DFT results

## V2InO6 (C2/m, No. 12)
TPSS results
net magnetic moment μ: 0.1 μ_B/atom

## MnCdS2 (P-4m2)
r²SCAN+rVV10 results
remark: not the ground state
onset energy of strong light absorption (abs. coeff. 10/μm): 3.030 eV
reflectance R at λ = 589 nm: 23.27 %
n at 589 nm: 2.862
imaginary refractive index (589 nm): 0.053
n at 193 nm: 2.240
imaginary refractive index (193 nm): 1.594

## CaO6Cl2 (C2/c, No. 15)
DD-r²SCANH results
theoretical band-gap energy: 8.9 eV

## Ca2HfSe4 (P21/m, No. 11)
DFT (r2SCAN) results
average electron effective mass: 0.58 m0